{"compound": "Tl4Si2Te5Se", "space_group": "P-1", "method": "AMSET without the carriers' screening of phonons (r²SCAN's bands fitted to HSE06's, with spin-orbit coupling)", "μn at 600 K from AMSET [cm²/(V s)]": 9, "AMSET-calculated power factor (PF) at 600 K, maximised over electron concentration [μW/(cm K²)]": 7.2, "AMSET thermopower at n = 10¹⁹ cm⁻³ and T = 600 K [μV/K]": -421, "peak dimensionless figure of merit for electron carriers at 600 K with an assumed phonon thermal conductivity κph": 0.37, "AMSET electron mobility along the second-best axis at 600 K [cm²/(V s)]": 8, "Fröhlich scattering rate for electrons in the pristine material at 600 K [per ps]": 237.7}